Simulation summary

LAK on r²SCAN geometries predicts that a Ga atom (bonded to 4 O at 1.83 to 1.90 Å) (the 2nd highest in coupling of 3 such) in amorphous Ga-Zn-O with Ga:Zn = 5:1 (defect-free quenched configuration #7) (remark: such values missed their lab check; a learned potential made the glass) has a nuclear quadrupole coupling constant C_Q of ⁷¹Ga of -13.0 MHz. HSE06 on r²SCAN geometries gives a Ga atom (bonded to 4 O; to 5 O without the defect; 2.15 Å from the defect) at an O vacancy holding one H (charge +1; as H on metal; the missing O was bonded to 3 Ga; nearest metals Ga at 1.8 Å, Ga at 2.0 Å, Ga at 2.1 Å, Ga at 3.1 Å and Ga at 3.6 Å) in amorphous In-Ga-O with In:Ga = 1:5 (remark: such values missed their lab check; a learned potential made the glass) a nuclear quadrupole coupling constant C_Q of ⁷¹Ga of -21.2 MHz. r²SCAN with semicore states gives a Ga atom (bonded to 4 O at 1.84 to 1.89 Å) (the higher in coupling of 2 such) in Ga$_{2}$O$_{3}$ in the amorphous state (defect-free quenched configuration #7) (remark: such values missed their lab check; a learned potential made the glass) a nuclear quadrupole coupling constant C_Q of ⁷¹Ga of 22.2 MHz. LAK on r²SCAN geometries predicts that a Ga atom (bonded to 4 O at 1.79 to 1.91 Å) in amorphous phase of In-Ga-Zn-O with 1:4:1 cation stoichiometry (defect-free quenched configuration #5) (remark: such values missed their lab check; a learned potential made the glass) has a nuclear quadrupole coupling constant C_Q of ⁷¹Ga of -19.1 MHz. r²SCAN gives a Ga atom (bonded to 4 O; 2.64 Å from the defect) at interstitial H (charge -1; as a hydroxyl; nearest metals Ga at 2.5 Å, Ga at 2.5 Å, Ga at 2.5 Å, Ga at 2.6 Å and In at 2.8 Å) in amorphous In-Ga-O with In:Ga = 1:2 (remark: such values missed their lab check; a learned potential made the glass; metals trap two of the electrons, and in HSE06 such forms are almost never as stable as charge +1; includes a lasting rearrangement of the glass) a nuclear quadrupole coupling constant C_Q of ⁷¹Ga of 19.6 MHz and a quadrupole asymmetry parameter η of 0.23. LAK on r²SCAN geometries predicts that a Ga atom (bonded to 4 O at 1.81 to 1.86 Å) in amorphous phase of In-Ga-Zn-O with 1:2:1 cation stoichiometry (defect-free quenched configuration #5) (remark: such values missed their lab check; a learned potential made the glass) has a nuclear quadrupole coupling constant C_Q of ⁷¹Ga of -10.4 MHz. r²SCAN gives a Ga atom (neighbours O at 1.83, 1.90 and 1.95 Å; H at 1.54 Å; nearest metal Ga at 2.71 Å; 1.54 Å from the defect) at interstitial H (charge -1; as H on metal; nearest metals Ga at 1.5 Å, Ga at 2.7 Å, Ga at 2.8 Å, Ga at 3.2 Å and Zn at 3.3 Å) in amorphous InGaZnO4 of low density (5.53 g/cm³) (remark: such values missed their lab check; a learned potential made the glass; usually not the lowest form at this charge; includes a lasting rearrangement of the glass) a nuclear quadrupole coupling constant C_Q of ⁷¹Ga of 32.9 MHz and a quadrupole asymmetry parameter η of 0.71. LAK on r²SCAN geometries predicts that a Ga atom (bonded to 4 O; to 5 O without the defect; 2.42 Å from the defect) at an O vacancy (charge 0; the missing O was bonded to 2 Ga and 1 Zn; nearest metals Zn at 1.6 Å, Ga at 1.7 Å, Ga at 2.4 Å, Ga at 3.1 Å and Ga at 3.2 Å) in amorphous Ga-Zn-O with Ga:Zn = 2:1 (remark: such values missed their lab check; a learned potential made the glass) has a nuclear quadrupole coupling constant C_Q of ⁷¹Ga of 6.4 MHz. r²SCAN with semicore states gives a Ga atom (bonded to 4 O at 1.82 to 1.88 Å) in amorphous In-Ga-Zn oxide (In:Ga:Zn = 1:1:2) (defect-free, quenched sample 8) (remark: such values missed their lab check; a learned potential made the glass) a nuclear quadrupole coupling constant C_Q of ⁷¹Ga of -18.8 MHz. LAK on r²SCAN geometries predicts that a Ga atom (bonded to 4 O; 3.13 Å from the defect) at interstitial H (charge -1; as a hydroxyl; nearest metals Ga at 2.4 Å, Zn at 2.5 Å, In at 2.6 Å, In at 2.8 Å and In at 2.9 Å) in amorphous phase of In-Ga-Zn-O with 3:1:1 cation stoichiometry (remark: such values missed their lab check; a learned potential made the glass; it may ionize in a larger cell; metals trap two of the electrons, and in HSE06 such forms are almost never as stable as charge +1; includes a lasting rearrangement of the glass) has a nuclear quadrupole coupling constant C_Q of ⁷¹Ga of -12.3 MHz. HSE06 on r²SCAN geometries gives a Ga atom (bonded to 4 O; 2.51 Å from the defect) at an O vacancy with one H 4.4 Å away (charge +1; as H on metal; the missing O was bonded to 1 In and 2 Ga; the metals nearest to the vacant site are Ga at 2.1 Å, Ga at 2.5 Å, In at 2.7 Å, In at 3.1 Å and Ga at 3.2 Å) in amorphous In-Ga oxide (In:Ga = 2:1) (remark: such values missed their lab check; a learned potential made the glass) a nuclear quadrupole coupling constant C_Q of ⁷¹Ga of -19.9 MHz. r²SCAN predicts that a Ga atom (bonded to 4 O; 3.77 Å from the defect) at an O vacancy (charge 0; the missing O was bonded to 2 Ga and 1 Zn; nearest metals Ga at 1.5 Å, Ga at 1.7 Å, Zn at 2.5 Å, Ga at 3.5 Å and Ga at 3.8 Å) in amorphous Ga-Zn-O with Ga:Zn = 1:1 (remark: such values missed their lab check; a learned potential made the glass) has a nuclear quadrupole coupling constant C_Q of ⁷¹Ga of 15.1 MHz and a quadrupole asymmetry parameter η of 0.51. r²SCAN predicts that a Ga atom (bonded to 4 O; 3.96 Å from the defect) at interstitial H (charge +1; as a hydroxyl; nearest metals Ga at 2.4 Å, Ga at 2.7 Å, In at 2.8 Å, In at 2.8 Å and In at 2.8 Å) in amorphous In-Ga-O with In:Ga = 1:1 (remark: such values missed their lab check; a learned potential made the glass) has a nuclear quadrupole coupling constant C_Q of ⁷¹Ga of -25.7 MHz and a quadrupole asymmetry parameter η of 0.85.